Simulation summary

| Compound | System | Theory | Remark | Lasting energy change (of the relaxed slab holding the He and whatever left it, at rest, over the untouched slab and the free projectile) [eV] |
|---|---|---|---|---|
| p(2×2) asymmetric-dimer model of clean Si(100) | one impact of a neutral 25 eV He atom, incident along the normal, on a line that passes 1.79 Å from Si at the top and 0.84 Å from Si 1.4 Å below the top, slab at 0 K | r²SCAN | not checked against measurements; a longer run might end differently; one trajectory, not a mean | 2.35 |